With HSE, we obtain for Sc3Zn2Ga (space group #164) (+1.6% (0001) biaxial strain, out-of-plane dimension fixed) a softest optical mode frequency at q = 0 (negative if unstable) of 104.5 cm⁻¹.
Calculations on HHgOF (space group #62) with vdW-DF-cx yield a direction-averaged hole mass m_h (harmonic mean) of 1.445 m₀.
Calculations on GePb5C2 (space group R3m) with optPBE-vdW yield an atomic volume of 27 A^3/atom.
Calculations on Ta3Ag (space group Pm-3n) with HSE12 yield a calculated VBM–CBM gap of 0.0 eV.